First-principles data

formula  space group  case  theory  remark  result
Si-terminated PtSi(011) bearing a CN adlayer (axes b < a < c)  -  supercell area of 1.58 nm²  r2SCAN+rVV10//rev-vdW-DF2  not checked against measurements; the surface itself rearranges; lies above a mixture of thinner and denser layers in rev-vdW-DF2  Ē_f per adsorbate (θ = 7.6 nm⁻², zero of energy: CH4(g), NH3(g), H2(g)) 3.02 eV
molybdenum (Mo)  Im-3m  manganese impurity atom on the (110) facet, unreconstructed vicinal (5 4 -1) surface, steps along [1-11], terrace width 11.5 Å, one Mn per 8.1 Å of step length, Mn substituting for a surface-layer Mo atom at the foot of the step  PBEsol  -  μ(Mn) 2.0 Bohr magnetons
non-crystalline In–Ga–Zn oxide with [In]:[Ga]:[Zn] = 2:3:1  -  O atom (of a hydroxyl; neighbours Ga at 1.90 Å (which has 4 O), In at 2.12 Å (6 O); H at 1.004 Å; 1.0 Å from the defect) at interstitial H (charge -1; as a hydroxyl; nearest metals Ga at 2.5 Å, In at 2.5 Å, Ga at 2.6 Å, Ga at 3.0 Å and Ga at 3.0 Å)  HSE06 on r2SCAN geometries  such values missed their lab check; a learned potential made the glass; it may ionize in a larger cell; metals trap two of the electrons, and in HSE06 such forms are almost never as stable as charge +1  ¹⁷O C_Q 6.10 MHz; EFG asymmetry parameter η 0.56
the aqueous cleavage of the Si-Si bond of Si(SiH3)2(OH)-SiH3 (a cluster model of silicon) by water  -  2 further explicit waters, in pure water, a second alternative to the lowest path found, direct path with no adduct  LC-ωPBE-D3(BJ)/SMD//B3LYP-D4  this method missed its lab check  ΔG‡ at 25 °C (maximum rise in G from the reactants or any prior minimum) 136.5 kJ mol⁻¹